{"compound": "diamond cubic silicon", "system": "zinc on a lattice site complexed with arsenic on a lattice site, charge 0, spin 1/2, about Cs symmetry, nucleus: Si with 4 Si at 2.36 to 2.37 Å, 3.83 Å from the atom with the most spin, mean of 2 alike", "method": "DD-PBE0 on HSE06 geometries", "Voronoi spin population of the atom [electrons]": 0.029}
{"compound": "zinc-blende silicon carbide", "system": "nitrogen interstitial, 3C polytype, charge +2, spin 1/2, about C2v symmetry, nucleus: Si with 3 C at 1.83 to 1.86 Å and 1 N at 1.85 Å, 1.85 Å from the atom with the most spin, mean of 2 alike", "method": "r2SCAN on HSE06 geometries", "Voronoi spin population of the atom [electrons]": -0.001}